monoclinic Nb2Se3 (10-1)/orthorhombic Bi2S3 (100) by r2SCAN+rVV10 (remark: this method failed a lab check: work of separation) => work of separation W_sep 0.35 J/m2
V (110)/TiSi-terminated Ti5Si3 (10−11) by r2SCAN+rVV10 => work of separation W_sep 3.92 J/m2, work of adhesion (capped at twice the metal surface energy) 3.92 J/m2, Young contact angle θY 70 deg, equilibrium interfacial distance d0 1.51 Å
cubic Ra (110)/hexagonal TaB2 (10-11) by r2SCAN+rVV10 => work of separation W_sep 1.62 J/m2, closest atomic contact across the interface 2.88 Å, work function of Ra minus that of TaB2 -2.15 eV
Tl (0001)/N-terminated tungsten carbide-structured TaN (10−12) by r2SCAN+rVV10 => work of separation W_sep 0.95 J/m2, work of adhesion (capped at twice the metal surface energy) 0.94 J/m2, Young contact angle θY 0 deg, equilibrium interfacial distance d0 2.09 Å
cubic ZrB12 (110)/cubic Y2O3 (110) by r2SCAN+rVV10 (remark: this method failed a lab check: work of separation) => work of separation W_sep 2.55 J/m2
tetragonal FePt (001)/tetragonal MnF2 (100) by r2SCAN+rVV10 (remark: this method failed a lab check: work of separation) => work of separation W_sep 1.19 J/m2
monoclinic Ag2SiS3 (001)/rhombohedral TlSbTe2 (10-14) by r2SCAN+rVV10 => work of separation W_sep 0.57 J/m2, closest atomic contact across the interface 2.76 Å, interface dipole potential step ΔV 0.77 eV
cubic SrTiO3 (110)/tetragonal Pb2ZrTiO6 (110) [perovskite (100)] by r2SCAN+rVV10 => work of separation W_sep 1.32 J/m2, closest atomic contact across the interface 1.96 Å, interface dipole potential step ΔV -0.70 eV